{"formula": "a-HfO2 (6.7 OH/nm²)", "case": "H2O adsorbed on a full inhibitor layer of butanoic acid (bound by nPrCOOH + OH* → C4H7O2* + H2O; 5.0 per nm²), 1.19 nm² cell, gas at 10 Pa", "xc": "transition-state theory on ωB97M-V//r2SCAN+rVV10", "remark": "r2SCAN+rVV10 missed its lab check on layers' densities and losses; one patch of a glass that a learned potential made", "log10 of the equilibrium fractional coverage by the intact molecule, ignoring reactions (250 °C)": -4.7}
{"formula": "clean TiN (100) facet", "case": "reaction C2H6ClSi* → CH3* + CH3ClSi* at a full inhibitor layer of dichlorodimethylsilane (bound by SiMe2Cl2 → SiC2H6Cl* + Cl*; 1.7 per nm²), 1.78 nm² cell", "xc": "transition-state theory on rev-vdW-DF2//r2SCAN+rVV10", "remark": "r2SCAN+rVV10 missed its lab check on layers' densities and losses; the products may lie far above their lowest places; with estimated vibrations", "log10 of the reverse rate constant in s⁻¹ (250 °C)": 9.4}
{"formula": "clean Ru(0001) surface", "case": "tetrakis(dimethylamido)hafnium adsorbed on a full inhibitor layer of butyltrihydroxysilane (bound by Si(nBu)(OH)3 → SiC4H11O3* + ½ H2; 5.1 per nm²), 1.57 nm² cell", "xc": "optB88-vdW//r2SCAN+rVV10", "remark": "not checked against measurements", "molecular adsorption energy (negative if bound) [eV]": -0.87}
{"formula": "a-SiO2 (4.1 OH/nm²)", "case": "reaction O-H* + Cu(hfac)2 → O-Cu(hfac)* + Hhfac (Cu(hfac)2 = bis(hexafluoroacetylacetonato)copper) at a full inhibitor layer of (dimethylamino)trimethylsilane (bound by SiMe3(NMe2) + H* → SiC3H9* + C2H7N; 2.8 per nm²), 1.45 nm² cell, gas at 10 Pa", "xc": "transition-state theory on r2SCAN+rVV10", "remark": "not checked against measurements; crowded by its periodic images; one patch of a glass that a learned potential made; the slab has a lower form; with estimated vibrations", "log10 of the net rate per site in s⁻¹, ignoring competing reactions (150 °C)": -17.8, "log10 of the net rate per site in s⁻¹, ignoring competing reactions (250 °C)": -15.0, "log10 of the net rate per site in s⁻¹, ignoring competing reactions (350 °C)": -13.0}